Computed values

According to LAK on r2SCAN geometries, an In atom (bonded to 5 O; to 6 O without the defect; 2.72 Å from the defect) at interstitial H (charge +1; as a hydroxyl; nearest metals Ga at 2.4 Å, Zn at 2.5 Å, In at 2.7 Å, Ga at 2.8 Å and In at 3.1 Å) in amorphous InGaZnO4 (remark: such values missed their lab check, which had only other elements; a learned potential made the glass; the sign means little, as η is near 1) has a quadrupole coupling C_Q of ¹¹⁵In of -369 MHz.

At the HSE06 on r2SCAN geometries level, an In atom (neighbours O at 2.02, 2.09, 2.10, 2.19 and 2.29 Å; nearest metal In at 3.22 Å; 2.44 Å from the defect) at an O vacancy (charge +2; the missing O was bonded to 1 In and 2 Ga; nearest metals Ga at 2.1 Å, In at 2.4 Å, Ga at 2.6 Å, In at 3.3 Å and In at 3.3 Å) in amorphous In-Ga oxide (In:Ga = 2:1) (remark: such values missed their lab check, which had only other elements; a learned potential made the glass) shows a quadrupole coupling C_Q of ¹¹⁵In of -330 MHz and a field-gradient asymmetry η of 0.51.

According to HSE06 on r2SCAN geometries, an In atom (bonded to 5 O at 2.02 to 2.31 Å) in amorphous In-Ga-O with In:Ga = 3:1 (defect-free, melt-quenched sample 1) (remark: such values missed their lab check, which had only other elements; a learned potential made the glass) has a quadrupole coupling C_Q of ¹¹⁵In of 190 MHz.

At the HSE06 on r2SCAN geometries level, an In atom (bonded to 5 O at 2.07 to 2.26 Å) in amorphous In$_2$O$_3$ (defect-free, melt-quenched sample 1) (remark: such values missed their lab check, which had only other elements; a learned potential made the glass) shows a quadrupole coupling C_Q of ¹¹⁵In of 182 MHz.